AsP5 (Cm), substitutional O impurity at the P site, Wyckoff site 2a, x = 0.26, y = 0, z = 0.14 | HSE06 (remark: further charges may be stable) | ε(0/-1) − Ev 0.12 eV | Ec − ε(0/-1) 0.65 eV
α-quartz GeO2, defect pair of a substitutional P impurity at the Ge site and a substitutional Y impurity at the Ge site | PBE0 | ε(+1/0) − Ev 1.68 eV
Cu3PSe3S (Cm), H in an interstitial position | DD-RSH-CAM | ε(+1/-1) − Ev 0.71 eV | Ec − ε(+1/-1) 0.60 eV
Hf3SnO8 (P2), Nb on Hf's site, site 1a at 0 0 0 | r2SCAN with HSE06 band edges (remark: further charges may be stable) | ε(+1/0) − Ev 4.33 eV | Ec − ε(+1/0) 1.17 eV
monoclinic ZrO2, defect pair of a substitutional N impurity at the O site and a substitutional Sr impurity at the Zr site | HSE06 | ε(+3/+2) − Ev 1.27 eV | Ec − ε(+3/+2) 4.02 eV | ε(-1/-3) − Ev 2.61 eV | Ec − ε(-1/-3) 2.68 eV
ZnGaON (Pca21), substitutional C impurity at the O site | r2SCAN with HSE06 band edges | ε(+4/+3) − Ev 0.03 eV | Ec − ε(+4/+3) 2.65 eV | ε(+3/+1) − Ev 0.42 eV | Ec − ε(+3/+1) 2.25 eV
rhombohedral LaAlO3 (R-3c), Al vacancy | r2SCAN | ε(0/-3) − Ev 0.31 eV
BaSrO2 (R-3m), substitutional Fe impurity at the Sr site | r2SCAN with HSE06 band edges | ε(+4/+3) − Ev 0.19 eV | ε(+3/+2) − Ev 0.58 eV
SrBi2Nb2O9 (Cmc21), substitutional Ti impurity at the Nb site | r2SCAN with HSE06 band edges (remark: further charges may be stable) | ε(+1/-1) − Ev 0.97 eV | Ec − ε(+1/-1) 2.66 eV
Nb2SiTe4 (P21/c), H in an interstitial position | DD-RSH-CAM | ε(+1/0) − Ev 0.15 eV | Ec − ε(+1/0) 0.21 eV
YPtSb (F-43m), interstitial H | HSE06 | ε(+1/-1) − Ev 0.13 eV | Ec − ε(+1/-1) 0.66 eV
laurionite-type Pb(OH)I, vacancy on the H sublattice | r2SCAN with HSE06 band edges (remark: further charges may be stable) | ε(+1/-1) − Ev 0.57 eV | Ec − ε(+1/-1) 3.11 eV